Computed values

According to HSE06, a complex of Mg incorporated on the Si sublattice and vanadium incorporated on the Si sublattice in 4H-SiC (4H polytype, charge -2, spin 1/2, on the quasi-cubic site of Si and the quasi-cubic site of Si, about C1 symmetry, nucleus: Si with 4 C at 1.82 to 1.90 Å, 3.05 Å from the atom with the most spin) (remark: the isotropic part lacks core polarization) has a smallest-magnitude principal value of the ²⁹Si hyperfine tensor of -27.0 MHz, a ²⁹Si A-tensor principal component of second-largest magnitude of -27.4 MHz and a ²⁹Si principal hyperfine coupling constant of largest magnitude of -31.3 MHz.